Within HSE06, LaNiSn2 (Cmcm) (r2SCAN structure, axes a < c < b) is found to have a ballistic conductance per unit area across the (001) plane of 0.456 ×10¹⁵ S/m², a ballistic conductance per unit area across the (100) plane of 0.429 ×10¹⁵ S/m², a ballistic conductance per unit area across the (010) plane of 0.354 ×10¹⁵ S/m², a ballistic conductance per unit area across the (110) plane of 0.430 ×10¹⁵ S/m², a ballistic conductance per unit area across the (101) plane of 0.438 ×10¹⁵ S/m² and a ballistic conductance per unit area across the (011) plane of 0.455 ×10¹⁵ S/m². A Sn-for-Hf substitution paired with N at an interstitial site in monoclinic HfO2 (charge -1, on the O site with 3 Hf at 2.04 to 2.14 Å, atom: Sn with 1 N at 2.06 Å and 6 O at 2.07 to 2.29 Å, part of the defect) was studied in r²SCAN, where its ground-state Bader charge of Sn equals 2.48 e. The reaction [C5H7O2]* + WCl5 → Cl* + [C5H7O2]WCl4 at a full inhibitor layer of acetylacetone (enol) (bound by Hacac + NH2* → C5H7O2* + NH3; 3.4 per nm²), less one molecule per cell, on amorphous Si3N4, surface groups: 4.3 NH2/nm² + 4.3 NH/nm² (1.16 nm² cell, gas at 10 Pa) was studied in transition-state theory on optB88-vdW//r²SCAN+rVV10 (remark: not checked against measurements; its edge-sharing tetrahedra may be unusually reactive; one patch of a glass that a learned potential made; the slab has a lower form; with estimated vibrations), where its log10 of the rate constant from the adsorbed state in s⁻¹ at 400 °C equals -13.2. Within RPBE//r²SCAN+rVV10, the etch step (*O)3SiF + HF(g) + HF(g) → (*O)2SiF2 + *OH + HF(g) (HF breaking the Si-O back bond, with a second HF as the proton's relay) on amorphous SiO2 with 1.4 free OH per nm² (at the Si that starts bonded to F at 1.58, O at 1.63, O at 1.63 and O at 1.65 Å, whose 1.65 Å bond breaks, 1.45 nm² cell) (remark: not checked against measurements; a lower adsorbed state, with the proton already passed, may exist; one patch of a glass that a learned potential made; one site of one small amorphous model; the surface is metastable, as it has a lower form) is found to have a total binding energy of the two coadsorbed reactants relative to the free molecules and surface (negative if bound) of 0.09 eV. An In atom (bonded to 6 O; 2.63 Å from the defect) at interstitial H (charge +1; as a hydroxyl; nearest metals Ga at 2.4 Å, In at 2.6 Å, In at 2.8 Å, Zn at 2.9 Å and Ga at 3.1 Å) in non-crystalline InGaZnO4 formed by cooling at 270 kelvin per picosecond was studied in HSE06 on r²SCAN geometries (remark: such values missed their lab check, which had only other elements; a learned potential made the glass), where its nuclear quadrupole interaction constant C_Q(¹¹⁵In) equals 245 MHz. Within transition-state theory on optB88-vdW//r²SCAN+rVV10, the reaction [C4H9O3P]H* + Mo(NtBu)2(NMe2)2 → [C4H9O3P]Mo(NtBu)2(NMe2)* + HNMe2 (Mo(NtBu)2(NMe2)2 = bis(tert-butylimido)bis(dimethylamido)molybdenum) at a full inhibitor layer of butylphosphonic acid (bound by BuPO3H2 → PC4H10O3* + ½ H2; 5.6 per nm²) on bare TiN(100) (1.78 nm² cell, gas at 10 Pa) (remark: not checked against measurements; from a constrained structure, not a true saddle; its electronic state is in doubt; the final products' energy is unknown; with estimated vibrations) is found to have a log10 of the site-normalized net reaction rate in s⁻¹ at 150 °C, with competing channels neglected of -109.6, a log10 of the site-normalized net reaction rate in s⁻¹ at 250 °C, with competing channels neglected of -90.0 and a log10 of the site-normalized net reaction rate in s⁻¹ at 350 °C, with competing channels neglected of -76.7. Within r²SCAN with HSE06 band edges, B on O's site in alpha-Al2O3 (R-3c) (in the growth that favours it most, with chemical potentials relative to the elements of -0.09 eV for B and -5.51 eV for O) (remark: not checked against measurements) is found to have an E_f(q = +2, EF = E_VBM) of -2.85 eV, an E_f(q = +1, EF = E_VBM) of 1.59 eV, an E_f(q = 0, EF = E_VBM) of 6.20 eV, an E_f(q = -1, EF = E_VBM) of 11.34 eV, an E_f(q = -2, EF = E_VBM) of 17.60 eV and a formation energy (EF = Eg/2) of 5.26 eV. Within PBEsol on rescaled r²SCAN geometries, a freestanding 2.9-nm-thick (110)-oriented thin film of Mo (#229) (13 atomic layers, with 7.1 N atoms/nm² adsorbed in an ordered layer on the top face, 300 K, current along [001]) (remark: not checked against measurements) is found to have a width-normalized ballistic conductance at ΔEF = -0.2 eV of 36.7 G₀/nm, a width-normalized ballistic conductance at ΔEF = -0.1 eV of 36.2 G₀/nm, a width-normalized ballistic conductance at ΔEF = +0.1 eV of 35.0 G₀/nm and a width-normalized ballistic conductance at ΔEF = +0.2 eV of 38.4 G₀/nm. Within LAK on r²SCAN geometries, an In atom (bonded to 6 O at 2.12 to 2.40 Å) in amorphous In2O3 (defect-free, quenched sample 4) (remark: such values missed their lab check, which had only other elements; a learned potential made the glass) is found to have a nuclear quadrupole interaction constant C_Q(¹¹⁵In) of 272 MHz. anion bond dissociation (SO⁻ → O + S⁻, gas phase) was studied in ωB97M-V//ωB97X-D3(BJ) (remark: not checked against measurements), where its dissociation energy at 0 K equals 4.40 eV. gaseous c-C5F8 (name: octafluorocyclopentene) was studied in binary-encounter-Bethe (BEB) theory on Hartree-Fock orbitals with an ωB97M-V threshold, where its maximum total electron-impact ionization cross section equals 13.5 Å². the elementary step Ir(CH2CHCH2)2* + * → Ir(CH2CHCH2)(CH2CHCH)* + H* on Ir(211) was studied in r²SCAN+rVV10//rev-vdW-DF2 (remark: this method puts whole depositions too far uphill), where its reaction energy with each species adsorbed separately equals -0.53 eV. Within transition-state theory on ωB97M-V//PBE0-D3(BJ), the gas-phase reaction TaH(OMe)4 → Ta(OMe)3 + MeOH (remark: not checked against measurements; the saddle lies below the separated products) is found to have a log10 of the high-pressure-limit rate constant in s⁻¹ at 200 °C of -12.3, a log10 of the high-pressure-limit rate constant in s⁻¹ at 300 °C of -7.8 and a log10 of the high-pressure-limit rate constant in s⁻¹ at 400 °C of -4.6. Within r²SCAN+rVV10, an α-In2Se3-type monolayer of In2Se3 (at +2% biaxial strain, relaxed from a polar start, fourfold metal below and sixfold above) (remark: not checked against measurements) is found to have a shortest In–Se bond length for 4-coordinate In of 2.51 Å, a largest In–Se interatomic distance for In with 4 neighbours of 2.66 Å, a shortest In–Se bond length for 6-coordinate In of 2.70 Å and a largest In–Se interatomic distance for In with 6 neighbours of 2.90 Å. TiCl4 adsorbed on bare InAs(110) (coverage 0.64 per nm², intact) was studied in r²SCAN+rVV10, where its net Bader charge of the adsorbate equals -0.50 e and its adsorbate-induced shift of the vacuum level equals 0.50 eV. Within ωB97M-V/SMD//B3LYP-D4 with no outer waters, the aqueous [WOF2(OH)(H2O)2] complex (distorted octahedral, doublet) is found to have a W IAO atomic charge of 1.99 e, an IAO atomic charge averaged over the F ligands of -0.60 e, an average IAO charge per water ligand of 0.18 e, an IAO charge on the hydroxide ligand of -0.48 e, an IAO charge q(O) of the oxo group of -0.67 e and an IAO partial charge of the most positively charged hydrogen atom of 0.454 e.